Calculated properties

At the B3LYP-D4/C-PCM with 12 explicit outer waters level, [CrCl<sub>4</sub>(OH)(H<sub>2</sub>O)]2- in aqueous media (geometry: octahedral, multiplicity: 4) shows an av. Cr–Cl bond distance of 2.414 angstrom, an average Cr–OH bond length of 1.936 angstrom, a Cr–water bond distance (avg.) of 2.045 angstrom, a number of hydrogen bonds donated to outer-sphere water molecules of 2 and a number of HOH···solute hydrogen bonds from the outer waters of 8.
According to B3LYP-D4/C-PCM with 12 explicit outer waters, aqueous-phase [CrCl<sub>3</sub>(OH)(H<sub>2</sub>O)<sub>2</sub>]− (geometry: octahedral, multiplicity: 4) has an av. Cr–Cl bond distance of 2.400 angstrom, an average Cr–OH bond length of 1.922 angstrom, a Cr–water bond distance (avg.) of 2.054 angstrom, a number of hydrogen bonds donated to outer-sphere water molecules of 5 and a number of HOH···solute hydrogen bonds from the outer waters of 7.
According to B3LYP-D4/C-PCM with 12 explicit outer waters, aqueous [CrO2Cl2(H2O)2] (octahedral, singlet) has an av. Cr–Cl bond distance of 2.298 angstrom, a mean distance from chromium to its oxo oxygen atoms of 1.561 angstrom, a Cr–water bond distance (avg.) of 2.205 angstrom, a number of hydrogen bonds donated to outer-sphere water molecules of 4 and a number of HOH···solute hydrogen bonds from the outer waters of 3.
According to B3LYP-D4/C-PCM with 12 explicit outer waters, CrCl<sub>6</sub>³⁻ (aq) (geometry: octahedral, multiplicity: 4) has an av. Cr–Cl bond distance of 2.407 angstrom, a number of hydrogen bonds donated to outer-sphere water molecules of 0.00 and a number of HOH···solute hydrogen bonds from the outer waters of 13.
According to B3LYP-D4/C-PCM with 12 explicit outer waters, [CrCl<sub>2</sub>(H<sub>2</sub>O)<sub>3</sub>] (solvent: water) (square pyramidal, quintet) has an av. Cr–Cl bond distance of 2.433 angstrom, a Cr–water bond distance (avg.) of 2.164 angstrom, a number of hydrogen bonds donated to outer-sphere water molecules of 6 and a number of HOH···solute hydrogen bonds from the outer waters of 5.